{"formula": "blossite (copper pyrovanadate)", "case": "(010) surface, 5.1 Å film", "xc": "DFT (r2SCAN)", "remark": "not the ground state", "CBM depth below vacuum [eV]": 6.57}